DFT results

CaZnPF (#187), at 6 GPa
functional: GGA-PBEsol
calculated lowest direct bandgap: 2.095 eV

SnCN2H5Br3 (#38), lattice parameters set to SnCN2H5I3 values
functional: revPBE
calculated lowest direct bandgap: 1.803 eV